DFT results

an O vacancy with added F near the interface of amorphous Al2O3 on bixbyite In2O3(001), 4.7 Å into the bixbyite In2O3 from interface 1
functional: HSE06
remark: one site in one model; not checked against measurements
binding energy (positive if bound) relative to interstitial F 7.2 Å into the bixbyite In2O3 (Fermi level at the VBM of bixbyite In2O3): 3.30 eV